Simulation summary

* P-62m TaN(10-11) on I41/a SrMoO4(001): r2SCAN+rVV10 (remark: this method failed a lab check: work of separation) ideal work of separation 1.72 J/m^2
* orthorhombic TlF(100)/orthorhombic Rh2O3(100) stack: r2SCAN+rVV10 ideal work of separation 1.21 J/m^2, shortest film–substrate distance 2.07 Å, interface dipole -1.40 eV
* body-centered cubic Mo(110)/tetragonal W2B(001) stack: r2SCAN+rVV10 ideal work of separation 6.11 J/m^2, shortest film–substrate distance 2.57 Å, work function of the film minus that of the substrate -0.41 eV
* Fm-3m MgSe(100) on Pnma PbBr2(001): r2SCAN+rVV10 ideal work of separation 0.37 J/m^2, shortest film–substrate distance 2.73 Å, interface dipole 0.11 eV
* tetragonal SnO2(100)/mullite-type Bi2Al4O9(010) stack: r2SCAN+rVV10 ideal work of separation 0.56 J/m^2, shortest film–substrate distance 2.22 Å, interface dipole 1.54 eV
* monoclinic Ta2Se3(10-1)/face-centered cubic Au(110) stack: r2SCAN+rVV10 ideal work of separation 1.03 J/m^2, shortest film–substrate distance 2.55 Å, work function of the film minus that of the substrate -0.49 eV
* AlF3(10−10)–Ag(111) interface: r2SCAN+rVV10 (remark: this method failed a lab check: a work of adhesion's change between two substrates) ideal work of separation 0.22 J/m^2, work of adhesion (limited to the metal's work of cohesion) 0.22 J/m^2, equilibrium wetting angle θeq 145 °
* WC-terminated W2C(110)–CuZn(110) interface: r2SCAN+rVV10 ideal work of separation 3.23 J/m^2, work of adhesion (limited to the metal's work of cohesion) 3.23 J/m^2, equilibrium wetting angle θeq 0 °, equilibrium interfacial distance d0 1.53 Å
* TaN-terminated ε-TaN-structured TaN(0001)–Pb(001) interface: r2SCAN+rVV10 ideal work of separation 1.08 J/m^2, work of adhesion (limited to the metal's work of cohesion) 0.93 J/m^2, equilibrium wetting angle θeq 0 °, equilibrium interfacial distance d0 2.37 Å
* orthorhombic ZrGeTe4(010)/tetragonal AgYTe2(100) stack: r2SCAN+rVV10 ideal work of separation 0.13 J/m^2, shortest film–substrate distance 3.59 Å, interface dipole -0.01 eV
* Sc(0001) on B-ended ZrB2(0001) (aluminium diboride structure): r2SCAN+rVV10 ideal work of separation 7.58 J/m^2, work of adhesion (limited to the metal's work of cohesion) 3.00 J/m^2, equilibrium wetting angle θeq 0 °, equilibrium interfacial distance d0 1.69 Å
* Ti-terminated Ti5Si3(0001)–Ag(111) interface: r2SCAN+rVV10 ideal work of separation 2.29 J/m^2, work of adhesion (limited to the metal's work of cohesion) 2.29 J/m^2, equilibrium wetting angle θeq 32 °, equilibrium interfacial distance d0 1.71 Å